Within r2SCAN, HfWSi₂C₄ (P3m1, #156) is found to have an a of 3.207 Å, a unit-cell parameter c of 11.02 Å, a density of 7.891 g cm⁻³, a mean nearest-neighbour (NN) spacing of 1.952 Å and a closest atom–atom distance of 1.926 Å. Within PBEsol, MnFe₃Ni₄ (P2/m, #10) is found to have an a of 4.314 Å, a b-axis length of 2.463 Å and a unit-cell parameter c of 8.199 Å.